{"compound": "LaAgSb2", "space_group": "P4/nmm, tetragonal", "method": "r2SCAN", "lowest optical phonon at the zone centre (negative if imaginary) [cm⁻¹]": 40.76}
{"compound": "InSiTe3", "space_group": "P-31m, trigonal", "system": "-2.4% uniaxial strain parallel to [1-100]", "method": "HSE06+D3", "calculated band gap [eV]": 1.0}
{"compound": "Ba2RhVO6", "space_group": "Fm-3m, cubic", "method": "LDA", "calculated band gap [eV]": 0.2}
{"compound": "Ir4Sn7Pb", "space_group": "P-43m, cubic", "method": "PET-MAD-S 1.6 (machine-learned potential)", "transverse speed of sound in a polycrystal [km/s]": 1.711, "elastic Debye temperature [K]": 204.8}